Computed values

HSE06 run on O vacancy with Mg in place of Hf beside it near the interface of amorphous HfO2 on amorphous SiO2, in the amorphous HfO2, 0.3 Å away from interface 1 (remark: one site in one model; this method missed its lab check) finished: isotropic Si-29 hyperfine coupling of the atom with the most spin (charge state -1) = -989.6 MHz